CaLa2RhS5O (space group P1) by PBEsol+DMFT -> largest long-lived d-shell local moment in the paramagnetic state 0.000 μ_B, maximum short-time (τ = 0) d-shell moment 1.177 μ_B, quasiparticle mass renormalization 1.027
Ta3GeSi5, (001) film, approximately 13 Å in thickness, {0001}-oriented in the parent hexagonal frame, platinum in place of the outermost silicon by GGA-PBEsol -> mean NN distance 2.601 Å, out-of-plane distance between the outermost atoms 11.39 Å, distance from a substituent to the closest unsubstituted atom of the slab 2.662 Å
Ru2CoCu intermetallic (space group P-6m2), (11-20) facet, 3.9 Å slab by HSEsol (remark: doubtful: it includes the strain energy of another functional's geometry) -> surface energy per unit area 2.26 J m⁻²
Hf4NbMoC5N (space group P1) by PET-MAD-S 1.6 (machine-learned potential) -> formation enthalpy -0.87 eV per atom
V3Cr4 intermetallic (space group R3m), (11-20) facet, 6.1 Å slab by HSE -> theoretical electronic band gap 0.00 eV
Ba4PdAg3 intermetallic (space group Pmm2), Pt_Pd, sublattice concentration 1/4 by r²SCAN+D3(BJ)-ATM -> substitution energy -0.61 eV
tetragonal silver tantalate, (101) facet, 6.4 Å slab by HSE -> theoretical min. direct gap 3.965 eV
Mg14MnBi (space group P-6m2), neutral Mg vacancy (next to 2 Bi and 10 Mg), 32-atom cell by HSE -> near-Fermi-level density of states (DOS, window half-width ≈ 0.4 eV) 0.385 states/eV per atom, degree of spin polarisation around EF -4.14 %, net magnetic moment of the simulation cell (spin only) 8.23 μ_B, maximum atom-resolved spin moment 4.611 μ_B